Computed values

Formula & Space group & System & Functional & Remark & Result \\
\hline
rutile SnO2 & P42/mnm & Ca on Sn's site, charge 0, spin 1, about C2v symmetry, nucleus: O with 2 Sn at 2.13 to 2.14 Å and 1 Ca at 2.38 Å, with the most spin, mean of 2 alike & r2SCAN on HSE06 geometries & - & ¹⁷O NQCC -11.8 MHz; N↑ − N↓ in the atom's Voronoi cell 0.783 electrons \\
HCOOH/Ru(10-15) precovered with dmpd at a density of 1.2 nm⁻² & - & 1.69 nm² cell, dmpd: 2,4-dimethylpentadienyl & RPBE//rev-vdW-DF2 & the same calculation in rev-vdW-DF2 missed its lab check on clean surfaces; an adsorbed state may be short-lived; the clean surface's cell may differ in width & coverage-induced change in adsorption energy from the clean surface (positive if weaker) 0.09 eV \\
V_O near the interfaces of a Hf0.5Zr0.5O2/SiO2 bilayer on Si(001) & - & 0.1 Å into the amorphous SiO2 from interface 2, the first interface of SiO2 with Hf0.5Zr0.5O2, at a site bonded to 1 Hf + 1 Si + 1 Zr & hybrid DFT (HSE06) & one site in one model; not converged with the cell's size; this method missed its lab check & effective correlation energy U for defect charge q = +1 0.03 eV \\
Hf(CH3O)(MeCp)2(CH3) adsorbed on Si-terminated HfSi(210) (axes b < c < a) & - & - & optB88-vdW//rev-vdW-DF2 & the same calculation in rev-vdW-DF2 missed its lab check on binding energies & Gibbs adsorption energy within the harmonic approximation at 200 °C and 10 Pa -0.30 eV; Gibbs adsorption energy within the harmonic approximation at 300 °C and 10 Pa 0.05 eV; Gibbs adsorption energy within the harmonic approximation at 400 °C and 10 Pa 0.40 eV \\
amorphous indium gallium zinc oxide with an atomic ratio of In:Ga:Zn = 1:1:2 & - & O atom (bonded to 2 In and 2 Zn; 2.74 Å from the defect) at an O vacancy with one H 3.1 Å away (charge -1; as H on metal; the missing O was bonded to 1 In, 1 Ga and 2 Zn; the metals nearest to the vacant site are In at 1.7 Å, In at 2.1 Å, Zn at 2.2 Å, Ga at 2.7 Å and Zn at 3.2 Å) & DFT (r2SCAN) & not checked against measurements; a learned potential made the glass; metals trap two of the electrons, and in HSE06 such forms are almost never as stable as charge +1; includes a lasting rearrangement of the glass; without the cell's charged background, about 0.2 eV higher per unit of positive charge; with the core hole its sign may differ & O 1s binding energy shift without final-state effects, relative to the O average in the defect-free film 0.19 eV; O 1s BE shift (initial state only, same atom, defective minus pristine) 0.04 eV \\
CHCC(O)CHCHCC(a) → CCCHCHCO(a) + CHC(a) on the rhodium (100) surface & - & - & harmonic transition-state theory on optB88-vdW//rev-vdW-DF2 & the same calculation in rev-vdW-DF2 missed its lab check on barriers & 200 °C forward rate constant, log10(k/s⁻¹) 5.4; 300 °C forward rate constant, log10(k/s⁻¹) 6.8; 400 °C forward rate constant, log10(k/s⁻¹) 7.8; log10 k_b (s⁻¹ per site, unit coverages) at 300 °C 1.4 \\
wurtzite GaN & P63mc & In on Ga's site next to Mn on Ga's site, charge +2, spin 1, about C1 symmetry, nucleus: Ga with 4 N at 1.92 to 2.03 Å, 3.19 Å from the atom with the most spin & DD-PBE0 on HSE06 geometries & - & nuclear quadrupole coupling constant (NQCC) of gallium-69 27.7 MHz; N↑ − N↓ in the atom's Voronoi cell 0.008 electrons \\
indium zinc oxide (amorphous, 1 In per 2 Zn) & - & O atom (bonded to 2 In and 2 Zn; 3.06 Å from the defect) at an O vacancy (charge 0; the missing O was bonded to 2 In and 2 Zn; nearest metals Zn at 2.1 Å, Zn at 2.2 Å, In at 2.3 Å, In at 2.6 Å and Zn at 3.3 Å) & HSE06 on r2SCAN geometries & such values missed their lab check; a learned potential made the glass & electric quadrupole coupling constant C_Q of the O-17 nucleus -1.74 MHz \\
reactant complex of the gas-phase ligand exchange Rh(Me-amd)(CO)2 + SiH2Cl2 → RhCl(CO)2 + SiH2ClN(C(CH3)(NCH3))(CH3) & - & singlet; Me-amd: N,N'-dimethylacetamidinate & PW6B95-D3(BJ)//ωB97X-D3(BJ) & not checked against measurements & relative enthalpy at 298 K (vs. separated reactants) -27.9 kJ/mol \\
polar Pca2₁ Hf0.25Zr0.75O2 containing Al on 6.25% of cation sites together with compensating O-site vacancies on 1.56% of O sites & - & stress-free, one quasi-random Zr23Hf7Al2O63 cell, uniform polarization reversal with oxygen crossing the cation planes, through Pbcm & DFT (LDA) & the same calculation in r2SCAN+rVV10 missed its lab check; real films switch at far lower fields & E_c,int from the path's maximum slope, forward direction 17.6 MV/cm; intrinsic coercive field from the maximum slope of the switching path, backward 14.9 MV/cm \\
anatase TiO2 supercell of 16 formula units with 1 Mg and 2 Sb substituting for Ti & - & lowest arrangement found, stress-free, space group C2 & r2SCAN+rVV10 & not checked against measurements & O-projected weight of the valence band edge 0.97; titanium character of the conduction-band-edge states 0.97 \\
wet-etch reaction in which aqueous NH2O⁻ breaks the Si-Si bond of silicon modeled as a SiHF2-SiH3 cluster & - & 3 further explicit waters, etchant at 1 mol/L, associative path & DLPNO-CCSD(T)/CBS//B3LYP-D4 plus ωB97M-V/SMD solvation & this method missed its lab check & ΔG‡(25 °C, largest rise from reactants or any earlier minimum) 59.0 kJ/mol; decadic logarithm of the Eyring–Polanyi rate per bond in s⁻¹ at 25 °C with etchant at 1 mol dm⁻³ 2.5 \\